* InAl2Co5 (space group #139): HSE06 hybrid DFT (remark: doubtful: the cell and its end members may not have kept one structure) Co5Al3–Co5In3 mixing energy (Im-3m endmembers as reference) 63.46 meV per atom